We ran PBEsol on HSE06 geometries on a vanadium-on-Si substitution adjacent to the F interstitial in 4H-SiC (4H polytype, charge -2, spin 1, on the hexagonal site of Si, about Cs symmetry, nucleus: Si with 4 C at 1.82 to 1.90 Å, 3.11 Å from the atom with the most spin, mean of 2 alike) and found that its net spin on the atom (in its Voronoi cell) is 0.008 electrons. We ran r2SCAN on HSE06 geometries on a Ga-on-Hf substitution adjacent to a Ta-on-Hf substitution (Ga_Hf–Ta_Hf) in HfZrO₄ (Pc) (polar orthorhombic phase, Hf and Zr in alternate (001) planes, charge -1, spin 1/2, about C1 symmetry, nucleus: Zr with 7 O at 2.03 to 2.29 Å, 3.44 Å from the atom with the most spin) and found that its net spin on the atom (in its Voronoi cell) is 0.017 electrons.